Computed values

* In3Al2GaP6 [Cm, #8]: GGA-PBEsol shear modulus (Hill average) 38.79 GPa, Young's modulus (Hill average) 99.41 GPa, highest zone-centre vibration of the computed cell 422.8 cm⁻¹, energy of mixing from InGaP2 and InAlP2 in the Cm structure 0.600 meV/atom, Poisson's ratio (Hill average) 0.281, Vickers hardness (empirical estimate) 5.857 GPa
* Mo3Ge2Si4 [I4/mmm, #139]: PET-OMat-S (machine-learned potential) shear modulus (Hill average) 147.8 GPa, Young's modulus (Hill average) 350.2 GPa, elastic constant C11 340.4 GPa, elastic constant C12 112.0 GPa, elastic constant C13 88.60 GPa, elastic constant C33 408.0 GPa
* ordered Ba2PdTe0.75S0.25 [C2/m, #12]: PET-OMAD-S+D3(BJ) (machine-learned potential) shear modulus (Hill average) 16.82 GPa, Young's modulus (Hill average) 43.46 GPa, highest zone-centre vibration of the computed cell 150.5 cm⁻¹, energy of mixing from Ba2PdS and Ba2PdTe in the Imma structure 27.49 meV/atom, Poisson's ratio (Hill average) 0.292, longitudinal speed of sound in a polycrystal 3.149 km/s
* ZnSi2O5 [Cmcm]: rigid-ion Morse (force field) (remark: doubtful: it relaxed to a cell whose proportions differ from the given one's by over 8%) shear modulus (Hill average) 74.39 GPa, Young's modulus (Hill average) 192.3 GPa, Poisson's ratio (Hill average) 0.292, longitudinal speed of sound in a polycrystal 7.779 km/s, transverse speed of sound in a polycrystal 4.213 km/s, elastic Debye temperature 650.1 K
* ScNb2Rh9 [P4/mmm, #123]: MACE-MPA-0 (machine-learned potential) shear modulus (Hill average) 117.2 GPa, Young's modulus (Hill average) 299.9 GPa, elastic constant C11 351.4 GPa, elastic constant C12 168.3 GPa, elastic constant C13 166.0 GPa, elastic constant C33 339.2 GPa
* MoCo3Si5 [P3m1, #156]: MACE-MPA-0 (machine-learned potential) shear modulus (Hill average) 67.59 GPa, Young's modulus (Hill average) 180.5 GPa, elastic constant C11 278.3 GPa, elastic constant C12 130.2 GPa, elastic constant C13 133.7 GPa, elastic constant C33 292.1 GPa
* ZnSnSbBi [R3m, #160]: MACE-MPA-0 (machine-learned potential) shear modulus (Hill average) 8.12 GPa, Young's modulus (Hill average) 22.69 GPa, elastic constant C11 50.27 GPa, elastic constant C12 32.61 GPa, elastic constant C13 27.81 GPa, elastic constant C33 55.99 GPa
* Ta4Nb2V [P21/m, #11]: PET-OMat-S (machine-learned potential) shear modulus (Hill average) 22.97 GPa, Young's modulus (Hill average) 66.05 GPa, highest zone-centre vibration of the computed cell 194.6 cm⁻¹, energy of mixing from Ta4Nb3 and Ta4V3 in the R-3m structure 15.41 meV/atom, Poisson's ratio (Hill average) 0.438, longitudinal speed of sound in a polycrystal 4.013 km/s
* Y4Ru3Ni [I4/mmm, #139]: PET-OMat-S (machine-learned potential) shear modulus (Hill average) 40.25 GPa, Young's modulus (Hill average) 106.7 GPa, elastic constant C11 156.8 GPa, elastic constant C12 88.41 GPa, elastic constant C13 63.63 GPa, elastic constant C33 173.8 GPa
* K2NH5 [Cm, #8]: r²SCAN shear modulus (Hill average) 4.52 GPa, Young's modulus (Hill average) 12.09 GPa, highest zone-centre vibration of the computed cell 3295 cm⁻¹, Poisson's ratio (Hill average) 0.336, longitudinal speed of sound in a polycrystal 3.769 km/s, transverse speed of sound in a polycrystal 1.873 km/s
* CdZn5Se4TeS [P3, #143]: SevenNet-l3i5 (machine-learned potential) shear modulus (Hill average) 19.33 GPa, Young's modulus (Hill average) 51.83 GPa, highest zone-centre vibration of the computed cell 262.6 cm⁻¹, energy of mixing from CdZn5Se4Te2 and CdZn5Se4S2 in the P31m structure 0.593 meV/atom, Poisson's ratio (Hill average) 0.340, longitudinal speed of sound in a polycrystal 3.969 km/s
* Ba4SnF10 [I4/m]: SevenNet-l3i5 (machine-learned potential) shear modulus (Hill average) 21.78 GPa, Young's modulus (Hill average) 58.19 GPa, elastic constant C11 89.87 GPa, elastic constant C12 43.84 GPa, elastic constant C13 43.10 GPa, elastic constant C33 91.29 GPa